DFT results

WC gives Mg7BiTe8 in Cm, #8 (near pair) a calculated widest gap near the Fermi level of 0.866 eV and a calculated gap between filled and empty levels of 0.866 eV. HSE06 gives MgLa2SnO6 in R-3, #148 a calculated band gap of 6.06 eV. WC gives Pb4MgSeS4 in I4/m, #87 (remark: doubtful: it includes the strain energy of another functional's geometry) a formation energy of -0.82 eV/atom. LDA gives a (110)-oriented surface of InGeI3 in Cmcm, #63 (12.4-Å-thick slab) (remark: doubtful: the cells may differ in a second way, such as a distortion that only some of them made, so their differences needn't come from the stated change) a calculated smallest direct gap of 1.740 eV. LDA predicts that Ca_i^0 in CaIn2SnO6 in R3, #146 (30-atom cell, chemical potentials of the pure elements) (remark: doubtful: it includes the strain energy of another functional's geometry) has a formation energy of -0.90 eV. r2SCAN predicts that the (10-10) surface of AuBi2Sb in R-3m (3.7 Å film) (remark: doubtful) has a density of states within about 0.2 eV of the Fermi level of 0.430 states/eV per atom. r²SCANh predicts that Ba3NiO4 in R-3c, #167 (remark: doubtful) has a calculated widest gap near the Fermi level of 2.706 eV. HSE06 predicts that Mn_Sn in Sn6SiO8 in F-43m, #216 (dopant: Mn, 16.7%) has a mean distance from the doped site to its 2 nearest neighbours of 1.982 Å and a change in volume per atom of -5.251 %. MACE-MPA-0 (machine-learned potential) gives Sn3Ge4C in P3m1, #156 a formation energy of 0.34 eV/atom. r²SCAN+rVV10 predicts that Ba4Rh2AuZn in P-6m2, #187 has a volume of 37.0 Å³/atom. PBEsol predicts that Se_Cl (site 1 of 2) in Rb2ReFCl5 in I4mm, #107 (1 out of 20) has a net spin moment of the cell of 9 μB and a largest spin moment on one atom of 1.497 μB. PBEsol predicts that Os_Fe in Mn3FeAl4 in P4/mmm, #123 (1 out of 4) has a lattice constant a of 2.849 Å, a lattice constant c of 12.19 Å, a mean distance from the doped site to its 8 nearest neighbours of 2.500 Å and a change in volume per atom of 1.253 %. PBEsol+DMFT gives a (001)-oriented surface of CrPd4 in I4/m, #87 (7.7-Å-thick slab) (remark: not the ground state) a calculated band gap of 0.00 eV. HSE06 predicts that PtNi6Zn2 in C2/m, #12 has a net magnetic moment of 0.49 μB/atom. r2SCAN gives a (100)-oriented surface of CaCuAl in Pnma, #62 (7.0-Å-thick slab) a mean distance to the nearest neighbour of 2.588 Å, a distance between the film's outermost nuclei of 6.019 Å and a shortest distance between two atoms of 2.388 Å. PET-MAD-S 1.6 (machine-learned potential) gives a (110)-oriented surface of CuAl4 in I4/mmm, #139 (4.0-Å-thick slab) a surface energy of 1.21 J/m2. HISS gives Pd8Cu in I4/mmm, #139 a calculated band gap of 0.00 eV. r2SCAN gives Nb substituting for Zr in ZrNi4P2 in P42/mnm (1 in 4) a lattice constant a of 6.873 Å, a lattice constant c of 3.532 Å, a mean distance from the doped site to its 18 nearest neighbours of 2.900 Å and a change in volume per atom of -0.984 %. LDA gives Ti2Ni2Sn in P4_2/mnm, #136 (remark: doubtful: it includes the strain energy of another functional's geometry) a formation energy of -0.50 eV/atom. PBEsol predicts that ScMnFe4 in F-43m, #216 has a formation energy of -0.07 eV/atom. HSE06 gives Rh_Sn^0 in Rh3Sn in P6_3/mmc, #194 (supercell of 24 atoms) a density of states within about 0.4 eV of the Fermi level of 0.663 states/eV per atom. PBEsol predicts that a neutral Sc vacancy (site 2 of 4) in YSc4AlN6 in Pm (24-atom cell, from the pure elements) (remark: doubtful: it relaxed to a cell whose proportions differ from the given one's by over 8%) has a formation energy of 9.42 eV. SevenNet-l3i5 (machine-learned potential) predicts that Cr_Nb in rock-salt NbC in Fm-3m, #225 (1 out of 16) has a substitution energy of 2.03 eV. HSE06 predicts that v_O^0 (site 4 of 5) in La2BiO5 in P1, #1 (supercell of 32 atoms) has a calculated widest gap near the Fermi level of 2.505 eV and a calculated gap between filled and empty levels of 2.505 eV.